Calculated properties

Crystal	Symmetry	System	Functional	Remark	Static relative permittivity
KBrF	No. 139	-	DFT-PBEsol	-	8.5
BaAl₂Se₂Te₂	No. 66	+1% uniaxial strain parallel to [100]	DFT-r2SCAN	-	9.5
Li₂TaBiO₆	No. 146	(0001) in-plane biaxial strain of +0.5%	DFT-r2SCAN	-	29.4
Ba₂TiPbO₆	No. 38	-	DFT-PBEsol	doubtful	34.4
TiRuTe	No. 216	lattice fixed to that of TiFeTe	DFT-PBEsol	-	26.3
Ga₄P₃As	No. 156	(112̄0) in-plane biaxial strain of +0.5%	DFT-PBEsol	doubtful	12.9
Rb₂HgGeSe₄	No. 121	-	DFT-r2SCAN	-	9.9
CaMgSi₂P₄	No. 82	-	DFT-r2SCAN	-	14.2
Fr₃TeS	No. 174	-	DFT-r2SCAN	-	8.0
Zn₄STe₃	No. 25	-	DFT-r2SCAN	-	10.5
NaInRuH₆	No. 149	-	DFT (LDA)	-	14.4
Cs₂KRbCa₄Sb₄	No. 107	-	DFT (LDA)	-	12.0
SnPbSi₂O₈	No. 12	-	DFT-PBEsol	doubtful	16.7
SnZrICl₅	No. 1	-	DFT-r2SCAN	-	14.6
K₃RbBeP₂	No. 160	-	DFT-PBEsol	doubtful	8.6
Ga2TeS2	I41md	-	DFT-r2SCAN	-	8.4
Ca2BN2H	R-3m	-	DFT-PBEsol	-	10.2
AgBC₄N₄	No. 215	-	DFT-r2SCAN	-	3.1
BeCN₂	No. 119	-	DFT-r2SCAN	-	6.4
Mg3Cd2ZnSe6	P-4m2	-	DFT-PBEsol	-	8.8
BiGaO3	Cm	at 9 GPa	DFT-r2SCAN	doubtful: two programs disagree under PBEsol	99.3
RbTlSn₂Cl₆	No. 146	-	DFT-PBEsol	-	17.8
RbAg2AuS2	C2/m	-0.8% biaxial strain in the (010) plane	DFT-r2SCAN	-	7.8
Ba₂MgAl₂O₆	No. 166	-	r2SCAN+D4	-	15.0
ZnCd2S3	Cmc21	-	r2SCAN+D3(BJ)	-	8.7
K₂NaLiSSe	No. 25	(100) in-plane biaxial strain of -1%	DFT-r2SCAN	-	9.0
KAlSiO4	I-4	-	DFT-PBEsol	-	5.8
HgGaAlTe₂Se₂	No. 5	-	DFT-r2SCAN	-	12.8
Rb₃KI₄	No. 65	-	r2SCAN+D3(BJ)-ATM	-	4.8
Rb2Pd3Se4	Fmmm	-	DFT-PBEsol	doubtful	11.6
NaLi₂LaP₂	No. 164	-	DFT-PBEsol	doubtful	26.3
Al₆As₅N	No. 157	-	DFT-PBEsol	doubtful	12.7